Simulation summary

DFT-r2SCAN gives the (100) A15 V3Ir surface (space group Pm-3n) (outermost layer V2Ir, subsurface V) a vacuum work function of 4.73 eV.

DFT-HSE06 gives Mn on Mg's site in forsterite (Mg2SiO4) (space group Pnma) (site 4c at 0.22 0.25 0.49) a trap level Et − Ev (2+/1+) of 0.78 eV, a trap depth Ec − Et (2+/1+) of 5.91 eV, a trap level Et − Ev (1+/0) of 2.17 eV and a trap depth Ec − Et (1+/0) of 4.52 eV.

DFT-r2SCAN predicts that the (100) orthorhombic Au1 Mg1 Sr1 surface (space group Pnma) (outermost layer Sr, subsurface Mg) has a vacuum work function of 2.59 eV.

r2SCAN with HSE06 band edges predicts that an Al-on-Sn substitution (AlSn) in orthorhombic O5 Sn2 Zn1 (space group Cmcm) (in the growth that favours it most) has a formation energy at the VBM for charge state +1 of 1.65 eV, a formation energy at the VBM for charge state 0 of 1.79 eV and a formation energy at the VBM for charge state -1 of 2.87 eV.

r2SCAN+rVV10 predicts that Ba3In2P4 (space group C2/c) has a shortest In–P bond length of 2.57 Å and a shortest Ba–P bond length of 3.14 Å.

DFT-r2SCAN predicts that the (10-1) surface of Bi6Ti3RuO18 (space group P1) (ending in O over O, Bi, half a plane of O and Ti and, on the other side, ending in half a plane of O over Bi) has a surface energy averaged over both terminations of 0.84 J/m^2 and an average of the principal surface stresses (mean of both faces, tension positive) of -0.4 N/m.

r2SCAN with HSE06 band edges predicts that Se on N's site in β-Si3N4 (space group P63/m) (site 2c at 1/3 2/3 0.25, in the growth that favours it most) (remark: further charges may be stable) has a formation energy (EF = Eg/2) of 4.57 eV.

r2SCAN with HSE06 band edges predicts that a Co-on-Sn substitution (CoSn) in tetragonal Mg1 N2 Sn1 (space group I-42d) (in equilibrium with the phases into which the crystal would decompose) has a formation energy at the VBM for charge state +3 of 1.07 eV, a formation energy at the VBM for charge state +2 of 0.88 eV, a formation energy at the VBM for charge state +1 of 1.18 eV, a formation energy at the VBM for charge state 0 of 2.37 eV, a formation energy at the VBM for charge state -1 of 4.20 eV and a formation energy at the VBM for charge state -2 of 7.21 eV.

DFT-HSE06 predicts that S on As's site next to a vacancy of As in zinc-blende GaAs (space group F-43m) (remark: the host may rearrange around S_As–v_As(0); S_As–v_As can rearrange into a lower defect) has a trap level Et − Ev (2+/0) of 0.46 eV and a trap depth Ec − Et (2+/0) of 0.89 eV.

r2SCAN with HSE06 band edges gives La on Sr's site in Sr2CoTaO6 (space group Fm-3m) (remark: further charges may be stable) a zero-phonon line energy E_ZPL for capture of a hole by the defect with charge 0 of 3.57 eV, a lattice reorganization energy λ (h⁺ capture, initial q = 0) of 0.68 eV, an avg. phonon energy (h⁺ capture at q = 0) of 91 meV, a lower-bound Huang-Rhys factor for capture of a hole by the defect with charge 0 of 7.4, a classical NMP hole-capture barrier (initial charge state 0) of 3.10 eV and a PL band maximum ħω_max for radiative capture of a VBM hole in charge state 0 of 2.90 eV.

DFT-r2SCAN predicts that the (110) tetragonal Ge1 Ta2 surface (space group I4/mcm) (outermost layer a half layer of Ge, subsurface Ta) has a surface formation energy of 2.63 J/m^2.

r2SCAN with HSE06 band edges gives a Mg-on-Sc substitution (MgSc) in monoclinic O6 Sc3 Y1 (space group P21/m) (site 2e at 0.45 0.25 0.33) a zero-phonon line for electron capture in charge state 0 of 3.64 eV, a structural relaxation energy after a defect of charge 0 captures an electron of 1.18 eV, a mean phonon energy of the q → q − 1 electron-capture transition with q = 0 of 57 meV, a lower bound to the Huang-Rhys S factor for electron capture at a centre in charge state 0 of 20.8, a classical NMP barrier (e⁻ capture, initial charge state 0) of 1.27 eV and a luminescence peak if a centre of charge 0 captures an electron radiatively of 2.45 eV.

DFT-HSE06 gives a Sn-on-In substitution (SnIn) in orthorhombic Al1 Ga1 In1 Sb3 (space group Imm2) a trap level Et − Ev (1+/0) of 0.95 eV and a trap depth Ec − Et (1+/0) of 0.00 eV.

r2SCAN+rVV10 gives GeS (space group P3m1) a relaxation strain of the exfoliated layer of -0.8 %, a repeat distance per layer in the bulk of 4.55 Å and a shortest interatomic distance between layers of 3.78 Å.

r2SCAN with HSE06 band edges gives Zr on Er's site in Er2HfS5 (space group Pnma) (in the growth that favours it most) (remark: further charges may be stable) a formation energy (EF = Eg/2) of 0.02 eV.

r2SCAN+rVV10 with HSE06 band edges predicts that a F-on-Br substitution (FBr) in tetragonal Br2 Zn1 (space group I41/acd) (site 16d at 0 0.25 0.0) has a trap level Et − Ev (0/2−) of 4.28 eV and a trap depth Ec − Et (0/2−) of 0.24 eV.

r2SCAN with HSE06 band edges predicts that Al on Si's site in KNa2YSi6O15 (space group Imma) (site 16j at 0.17 0.15 0.47) has a spectral width of the emission at T = 300 K (e⁻ capture, initial q = 0) of 0.75 eV.

r2SCAN+rVV10 gives C4H8CaO10P2 (space group P2/c) a calculated band gap of 5.63 eV.

DFT-HSE06 predicts that the (110) cubic Ba2 In1 Nb1 O6 surface (space group Fm-3m) (outermost layer 2 O, subsurface Ba2InNbO2, from the bulk band edges) has an electron affinity χ of 1.88 eV.

DFT-r2SCAN predicts that the (110) surface of Zr8CN2 (space group C2/m) (ending in half a plane of C over Zr) has a vacuum work function of 3.05 eV.

r2SCAN with HSE06 band edges gives a Si-on-As substitution (SiAs) in tetragonal Ag1 As1 Cu2 S4 (space group I-42m) (in the growth that favours it most) a formation energy at the VBM for charge state 0 of 0.65 eV and a formation energy at the VBM for charge state -1 of 0.69 eV.

PBE0 gives a complex of a Ta-on-Hf substitution and an Y-on-Hf substitution (TaHf–YHf) in o-HfO2 (space group Pca21) (remark: some electrons of Ta_Hf–Y_Hf(-4) may be the host's own; some electrons of Ta_Hf(-3) may be the host's own) an E_bind (Ta_Hf′′′ + Y_Hf′ → (Ta_Hf–Y_Hf)′′′′, energy cost of separating the pair) of -0.25 eV.

DFT-r2SCAN predicts that the (0001) surface of Sc4NiPt2Zn (space group R-3m) (ending in Sc over Pt) has a vacuum work function of 2.76 eV.

DFT-HSE06 gives a complex of a Cl-on-O substitution and a Zn-on-Cu substitution (ClO–ZnCu) in cuprite (Cu2O) a total magnetic moment in charge state +1 of 1 μB and a total magnetic moment in charge state 0 of 0 μB.